{"formula": "Pd₂InHf", "sg": "P4/mmm", "case": "lattice fixed to that of Pd₂InAl", "xc": "DFT-HSE06", "remark": "without LO-TO splitting", "top optical phonon [cm-1]": 183}
{"formula": "In₇P₅As₂", "sg": "R3m", "xc": "DFT-r2SCAN", "energy of formation [eV/atom]": -0.37}
{"formula": "cubic diamond (C)", "case": "+3% isotropic strain within the (110) plane", "xc": "HSE06+BSE", "refractive index at 589 nm with excitons": 2.539, "expt.": "unstrained C (diamond, Fd-3m): refractive index 2.42 (average index)"}
{"formula": "Sc4Au3In", "sg": "R-3m", "xc": "DFT-r2SCAN", "volume [Å³/atom]": 20.1}
{"formula": "Hg5SSe4", "sg": "I4/mmm", "xc": "SevenNet-l3i5 (machine-learned potential)", "remark": "without LO-TO splitting", "top optical phonon [cm-1]": 187}
{"formula": "La₂Ni₃Ge", "sg": "P6̄m2", "case": "+0.5% isotropic strain within the (0001) plane", "xc": "MACE-MPA-0 (machine-learned potential)", "volume [Å³/atom]": 20.4}
{"formula": "W4Se5STe2", "sg": "P1", "xc": "rVV10", "energy of formation [eV/atom]": -0.37}
{"formula": "Ta₃Nb₂", "sg": "I4/mmm", "xc": "DFT-PBEsol", "elastic constant C33 [GPa]": 283.4, "elastic constant C44 [GPa]": 51.46, "Drude plasma energy (mean over directions) [eV]": 8.604, "Drude plasma energy (in the basal plane) [eV]": 8.773, "Drude plasma energy (along c) [eV]": 8.256, "resistivity times mean free path, ρλ (mean over directions) [10⁻¹⁶ Ω m²]": 4.272}